Calculated properties

Crystal & Case & Theory & Remark & Log10 of the reverse rate constant in s⁻¹ (250 °C) \\
\hline
Pt(111) (clean surface) & reaction HfCl4 → HfCl3* + Cl* at a full inhibitor layer of trimethoxy(propyl)silane (bound by Si(nPr)(OMe)3 → SiC6H15O3* + ½ H2; 1.8 per nm²), 1.67 nm² cell, gas at 10 Pa & transition-state theory on rev-vdW-DF2//r2SCAN+rVV10 & not checked against measurements; from a constrained structure, not a true saddle; the top may be a constrained point on the way into the layer; with estimated vibrations & 9.0 \\